Calculated properties

We ran r²SCAN on monoclinic gadolinium scandium oxide GdSc15O24 in No. 5 (remark: the magnetic order is undecided) and found that its max. atomic moment is 6.81 μB, its Js is 0.17 T and its energetic preference for ferromagnetism over the lowest-lying alternative ordering is 0.0 meV per magnetic atom.
When tetragonal Ca4SiTe2 in No. 122 is calculated with HSE06, the computed band gap Eg is 1.59 eV.